F at the [1-100](11-21) STGB in hcp Ru (tilt axis [1-100], boundary plane (11-21)), solute coverage of one atom per 0.84 nm²; RPBE (remark: the same calculation in r2SCAN missed its lab check); E_seg,min (from a bulk Ru substitutional site, negative if bound): -1.06 eV
amorphous InGaZnO4 with 6.9 OH per nm², surface Ga atom (bonded to 5 O; 4.4 Å below the adsorbate-free surface's top heavy atom) beside intact adsorbed MgCp2, coverage 0.86 per nm²; r2SCAN on r2SCAN+rVV10 geometries (remark: one small patch, and a learned potential made the glass; the surface is metastable, as it has a lower form; partly dissociated, with a bond stretched by over 18%; a bond of the surface opens); Ga Bader charge (ground state): 1.93 e; QTAIM charge of Ga in the presence of the core hole, including the hole's charge: 2.31 e
amorphous SiO2 with 4.1 OH/nm², band of the O-H stretch of OH bonded to Si (2 modes per cell) at the reacting site before the step O-H* + Hf(NEtMe)4 → O-Hf(NEtMe)3* + HNEtMe, cell area 1.5 nm²; rev-vdW-DF2 (remark: such values missed their lab check in r2SCAN+rVV10; one small patch, and a learned potential made the glass); intensity-weighted mean harmonic frequency: 3716 cm⁻¹
F-terminated Si(111) with one F per top-layer Si atom, etch step ClF(g) → Cl (on the site's own Si) + F (on the site's own Si), with the surface's Si-Si (the named bond) and Si-F parted (the first reaction of ClF near the Si-Si back bond of (*Si)3SiF), 1.15 nm² surface cell; HSE06-D3(BJ)//r2SCAN+rVV10 with a ωB97M-V cluster correction (remark: r2SCAN+rVV10 missed its lab check on barriers; another bond may react more easily); activation energy E_a, referenced to the adsorbed state: 0.98 eV; E_TS − E_separated reactants: 0.89 eV; reverse reaction barrier: 4.89 eV; overall barrier height, max(E_j − E_i) for state j after state i: 0.98 eV
4H-SiC (space group P63mc), interstitial Ta, net spin 0 μB at charge +3 and 1 μB at charge +2; HSE06; configuration coordinate displacement ΔQ for the +3/+2 transition: 1.89 amu^½ Å; peak atomic displacement for the +3/+2 charge-state pair: 0.12 Å
N at a subsurface interstitial site of the Al/Sc-terminated Al3Sc(111) surface, N coverage 4.6 atoms/nm² (4 per cell), most weakly bound atom at its most stable site 2.15–4.3 Å below the surface, the rest staying adsorbed; rev-vdW-DF2; maximum host-atom displacement induced by all N atoms in the cell: 0.72 Å; substrate distortion energy E_dist per cell from all nitrogen atoms combined: 1.14 eV
Cu at the Mo/α-Al2O3 coincidence phase boundary, (110) plane of Mo against the Al-terminated (0001) plane of α-Al2O3, area per solute 0.77 nm², supercell with 11:4 surface cells, rotation angle 7.1°, in-plane strains in Al2O3 of 2.4% and -3.9%; r²SCAN (remark: this method missed its lab check; an idealized interface, with no sites tried inside the Al2O3; the cell's two interfaces act on each other across the thin layer); Rice-Wang change in cleavage work per impurity atom (negative when embrittling), impurity left on the Mo side of the cleaved interface: -0.08 eV; ΔW_sep per unit area, solute staying with the Mo slab on separation: -0.02 J m⁻²
hydroxylated monoclinic HfO2(-111), with 2.3 terminal OH and 2.3 bridging OH per nm², C atom (in C2F3O2; bonded to 3 F and C) of the adsorbed product of the step OH* + CF3COOH → O2CCF3* + H2O, coverage 0.76 per nm²; r2SCAN on r2SCAN+rVV10 geometries (remark: the product may have lower forms); C Bader charge (ground state): 1.89 e; QTAIM charge of C in the presence of the core hole, including the hole's charge: 0.94 e; Bader electrons gained by the adsorbate upon core-hole creation (overestimates the charge transfer): 0.14
Mo(110), with half a layer of O in threefold hollows (2×1), Cl atom (bonded to Ta; Cl-Ta 2.30 Å) of intact adsorbed TaCl5, coverage 0.89 per nm²; PBEsol ΔSCF on r2SCAN+rVV10 geometries (remark: its lab check passed, but had no case like this; at best metastable, as a reacted form is lower; a charge-transfer final state, so the main line may lie higher); Cl 2p3/2 XPS peak position on a Fermi-referenced binding-energy scale calibrated with one measured line: 198.73 eV